Sr2CaWN4 [Pmn21], neutral Ca-on-W antisite, 32-atom cell, from the pure elements by SevenNet-l3i5 (machine-learned potential) => E_form 6.81 eV
Ru6CoCuAl8 [P4/mmm], neutral Ru vacancy (site 4 of 4), 32-atom cell by N12 (remark: doubtful) => density of states within about 0.4 eV of the Fermi energy 0.569 states/eV per atom
GePtSr (001) surface [P2_13, no. 198], 13.2 Å thick layer by HSE06 hybrid DFT => calculated Eg 0.00 eV
Co4Rh (101) surface [I4/mmm, no. 139], 10.1 Å thick layer by DFT (PBEsol) => magnetization M 1.47 μB per atom
Ta7Mo [I4/mmm] by HSE06 hybrid DFT => calculated Eg 0.00 eV
La5As4S [I4/mmm], (110) surface, 6.1 Å film by DFT (PBEsol) => surface formation energy 0.67 J m⁻²
Pd3Sn [I4/mmm, no. 139] by OFR2 => density of states within about 0.4 eV of the Fermi energy 0.401 states/eV per atom
LaSnO [P4/nmm], C substituting for O, 1 in 8 by HSE06 hybrid DFT => substitutional energy 8.39 eV